TaTiSi₂, slab model of the (112̄0) surface, about 7 Å thick ({110} on the underlying cubic axes) | vdW-DF-cx | theoretical E_gap: 0.00 eV
LaTa₄O₁₂ (Im3̄m), neutral La self-interstitial, 34-atom cell, from the pure elements | r²SCAN | E_f: -10.54 eV
Ni₈AgCu₄Sn₃ (Pmmm), In-on-Sn substitution (site 1 of 2), 1 in 6 | MACE-MPA-0 (machine-learned potential) | substitution energy: 0.31 eV
Ti3CrN4 (R-3m), (11-20) surface, 7.4 Å film | GGA-PBEsol (remark: doubtful) | density of states within about 0.2 eV of the Fermi energy: 0.462 states/eV per atom | spin polarization near E_F: -2.54 %
Fe₂CoNi₄(112̄0) surface (R3m), 4.9 Å film | PET-OMat-S (machine-learned potential) | surface energy γ: 2.38 J/m^2
Cr3Mn3O8 (C2/m), neutral O vacancy (site 2 of 3), 28-atom cell | HSE (remark: not the ground state) | theoretical largest gap near E_F: 1.361 eV | theoretical E_gap (HOMO-LUMO): 1.361 eV | total spin magnetic moment of the cell: 46 Bohr magnetons | maximum site-projected spin moment: 4.329 Bohr magnetons
Pd₂NiGe₄(112̄0) surface (R3̄m), 5.8 Å film | GGA-PBEsol | theoretical E_gap: 0.00 eV
Ag4ZnIn2 (C2/m), (001) surface, 14.6 Å film | HSE (remark: doubtful) | density of states within about 0.2 eV of the Fermi energy: 0.283 states/eV per atom
CaPdCd (Pnma), neutral Pd-on-Cd antisite defect, 24-atom cell | GGA-PBEsol | density of states within about 0.4 eV of the Fermi energy: 0.405 states/eV per atom
Y3AuAl3Si2 (P31m), neutral Si vacancy, 27-atom cell | rMS-RPBEl | density of states within about 0.4 eV of the Fermi energy: 0.433 states/eV per atom
Y₂ScZn(110) surface (P4mm), 7.3 Å film | WC | density of states within about 0.2 eV of the Fermi energy: 1.756 states/eV per atom
MgLa3Al2 (P4/mmm), Ga substituting for Al, 1 in 8 | HISS | density of states within about 0.4 eV of the Fermi energy: 0.522 states/eV per atom